KSi (potassium silicide) in P-43n, point defect Va(Si)^×, 24i, frac. coords. 0.06 0.43 0.68, μ_Si at the Si-rich limit / DFT-r2SCAN / formation energy before relaxation 1.78 eV / change in total magnetic moment 2 Bohr magnetons
CaPd2Ge2 in I4/mmm, neutral Pd vacancy, Pd-rich / DFT-r2SCAN / formation energy before relaxation 1.64 eV / change in total magnetic moment 0.0 Bohr magnetons
AgCu2PS4 in Pmn21, neutral S vacancy, site 2a at 0 0.13 0.59, S-rich / DFT-r2SCAN / formation energy before relaxation 2.53 eV / change in total magnetic moment 0.0 Bohr magnetons
fluor-topaz (Al2SiO4F2), point defect Va(F)^×, F-rich growth conditions / DFT-r2SCAN / formation energy before relaxation 7.06 eV / change in total magnetic moment 1 Bohr magnetons
ordered Cd0.25Zn0.75S in P-43m, point defect Va(S)^×, S-rich growth conditions / DFT-r2SCAN / formation energy before relaxation 4.32 eV / change in total magnetic moment 0.0 Bohr magnetons
La-Au-Ga-Al compound La2Au4Ga3Al in P-4m2, point defect Va(Al)^×, Al-rich growth conditions / DFT-r2SCAN / formation energy before relaxation 1.80 eV
W5N6 (tungsten nitride) in P6_3/mcm, point defect Va(W)^×, Wyckoff 4d, x = 1/3, y = 2/3, z = 0, tungsten-rich growth / DFT-r2SCAN / formation energy before relaxation 1.52 eV
Nb3Si in I-4, neutral Nb vacancy, site 8g at 0.01 0.14 0.24, Nb-rich / DFT-r2SCAN / formation energy before relaxation 3.17 eV / change in total magnetic moment 0.0 Bohr magnetons
AgMg2AlS4 (silver magnesium aluminum sulfide) in I-42m, point defect Va(S)^×, S-rich growth conditions / DFT-r2SCAN / formation energy before relaxation 4.73 eV / change in total magnetic moment 0.0 Bohr magnetons
AsS2 in P2_1, point defect Va(S)^×, lattice site 2a (0.36 0.79 0.69), μ_S at the S-rich limit / r2SCAN+rVV10 / formation energy before relaxation 1.51 eV / change in total magnetic moment 0.0 Bohr magnetons
Ba2Zn4GaSi3 (barium zinc gallium silicide) in P-4m2, point defect Va(Zn)^×, 2g site at (0, 0.5, 0.63), under Zn-rich conditions / DFT-r2SCAN (remark: ends as Ga on Zn's site beside a vacancy of Ga) / formation energy before relaxation 1.71 eV
ZrNi2Si2 in I4/mmm, neutral Zr vacancy, Zr-rich / DFT-r2SCAN / formation energy before relaxation 4.52 eV / change in total magnetic moment 0.0 Bohr magnetons
AgZnPO4 in P2_1/c, point defect Va(Zn)^×, Zn-rich growth conditions / DFT-r2SCAN (remark: ends as Ag on Zn's site beside a vacancy of Ag) / formation energy before relaxation 6.71 eV
CaIn2 in P63/mmc, neutral In vacancy, In-rich / DFT-r2SCAN / formation energy before relaxation 1.99 eV
LaGdHf2O7 (lanthanum gadolinium hafnium oxide) in Imma, point defect Va(La)^×, La-rich growth conditions / DFT-r2SCAN / formation energy before relaxation 15.73 eV / change in total magnetic moment 1 Bohr magnetons
WMoS4 in P-6m2, neutral Mo vacancy, Mo-rich / r2SCAN+rVV10 / formation energy before relaxation 7.58 eV / change in total magnetic moment 0.0 Bohr magnetons
half-Heusler NbCoSb in F-43m, point defect Va(Sb)^×, Sb-rich growth conditions / DFT-r2SCAN (remark: ends as Nb on Sb's site beside a vacancy of Nb) / formation energy before relaxation 2.50 eV
Ba3BPS7 in Pnma, point defect Va(B)^×, B-rich growth conditions / r2SCAN+rVV10 / formation energy before relaxation 4.70 eV / change in total magnetic moment 1 Bohr magnetons
LaGaBi2 in P6/mmm, neutral Bi vacancy, site 1b at 0 0 0.5, Bi-rich / r2SCAN+rVV10 / formation energy before relaxation 0.89 eV
Fe3Al2Si3 in P-1, neutral Fe vacancy, site 2i at 0.36 0.03 0.23, Fe-rich / DFT-r2SCAN / formation energy before relaxation 2.23 eV / change in total magnetic moment 0.0 Bohr magnetons
monoclinic InTaO4, point defect Va(Ta)^×, Ta-rich growth conditions / DFT-r2SCAN / formation energy before relaxation 19.53 eV / change in total magnetic moment 1 Bohr magnetons
Sr3CaIrO6 (strontium calcium iridium oxide) in R-3c, point defect Va(O)^×, O-rich growth conditions / DFT-r2SCAN / formation energy before relaxation 4.92 eV / change in total magnetic moment 0.0 Bohr magnetons
ordered GaSb0.75As0.25 in P-43m, point defect Va(As)^×, As-rich growth conditions / r2SCAN+rVV10 (remark: ends as Ga on As's site beside a vacancy of Ga) / formation energy before relaxation 3.70 eV
La-Ti-Al compound LaTi2Al20 in Fd-3m, point defect Va(Al)^×, Wyckoff position 16c at (0, 0, 0), Al-rich limit / DFT-r2SCAN / formation energy before relaxation 0.71 eV / change in total magnetic moment 0.0 Bohr magnetons
FePd2Se2 (iron palladium selenide) in Ibam, point defect Va(Se)^×, Se-rich growth conditions / DFT-r2SCAN / formation energy before relaxation 2.29 eV / change in total magnetic moment 0.7 Bohr magnetons
Sc-Pd-Sn compound Sc3Pd12Sn in P4/mmm, point defect Va(Pd)^×, Wyckoff 1d, x = 0.5, y = 0.5, z = 0.5, palladium-rich growth conditions / DFT-r2SCAN / formation energy before relaxation 1.13 eV / change in total magnetic moment 0.0 Bohr magnetons
rocksalt InTe, point defect Va(Te)^×, Te-rich growth conditions / r2SCAN+rVV10 / formation energy before relaxation 1.88 eV
Sr-Al compound Sr8Al7 in P2_13, point defect Va(Sr)^×, 12b site (0.05, 0.76, 0.19), under Sr-rich conditions / DFT-r2SCAN / formation energy before relaxation 2.08 eV / change in total magnetic moment -1.2 Bohr magnetons
kesterite-type Cu2ZnSnS4, point defect Va(S)^×, S-rich growth conditions / DFT-r2SCAN / formation energy before relaxation 3.09 eV / change in total magnetic moment 0.0 Bohr magnetons
hexagonal MoP, point defect Va(P)^×, P-rich growth conditions / DFT-r2SCAN / formation energy before relaxation 3.52 eV / change in total magnetic moment 0.0 Bohr magnetons
Mn-Fe compound MnFe3 in P6_3/mmc, point defect Va(Fe)^×, 6g site at (0.5, 0, 0), under Fe-rich conditions / DFT-r2SCAN / formation energy before relaxation 1.73 eV / change in total magnetic moment -1.8 Bohr magnetons
cubic pyrochlore Ca2Nb2O7, point defect Va(O)^×, lattice site 8a (0.12 0.12 0.12), μ_O at the O-rich limit / DFT-r2SCAN / formation energy before relaxation 6.01 eV